Computed values

compound	symmetry	system	method	result
hexagonal ZrMoS4	P-6m2	uniaxial strain ε = -1.5% along [11-20]	PBE+D3(BJ)	E(ε) − E(0) 1.704 meV per atom; longitudinal stress in uniaxial tension (+) or compression (−) -2.005 GPa
2H-SiC	-	(10-10) in-plane biaxial strain of +0.8%	PET-OMAD-S (machine-learned potential)	E(ε) − E(0) 2.141 meV per atom; average of the two in-plane principal stresses (tension taken as positive) 4.117 GPa
tetragonal AuSbS2	P4mm	uniaxial strain ε = +2.4% along [110]	LDA	calculated bandgap 0.00 eV
trigonal In2NAs	P3m1	-	LAK	DOS within ~0.2 eV of E_F 0.160 states/eV per atom
orthorhombic Ag2ClBr	Amm2	-	PBEsol	mean atomic volume 21.2 Å3/atom
tetragonal ScGaAlN3	I4mm	-	MACE-MPA-0 (machine-learned potential)	E_form -0.99 eV atom⁻¹
LiMgPtSn	F-43m	-	PET-OMat-S (machine-learned potential)	longitudinal sound velocity v_l (polycrystalline) 3.934 km/s; polycrystalline transverse sound velocity 2.036 km/s; Θ_D (elastic) 263.7 K
tetragonal ZrGeO4	I-4m2	-	PBE	hole effective mass m_h* harmonically averaged over directions 5.378 m₀